Simulation summary

Task: estimate the DD-PBE0 on HSE06 geometries result for a defect pair of Ag replacing Zn and Li replacing Zn in zinc oxide (charge 0, spin 1, about Cs symmetry, nucleus: Zn with 4 O at 1.96 to 1.98 Å, 3.28 Å from the atom with the most spin, mean of 2 alike).
Answer: eQV_zz/h (⁶⁷Zn) 6.09 MHz and Voronoi atomic spin population ρ 0.005 electrons

Q: What does PBEsol on HSE06 geometries give for a defect pair of a Ga antisite on the Zn site and Li replacing Zn in IGZO (space group P2/m) (Ga and Zn ordered in rows, charge +1, spin 1/2, about C1 symmetry, nucleus: Zn with 4 O at 1.96 to 2.04 Å, 2.04 Å from the atom with the most spin)?
A: The eQV_zz/h (⁶⁷Zn) is 9.54 MHz and the Voronoi atomic spin population ρ is 0.012 electrons.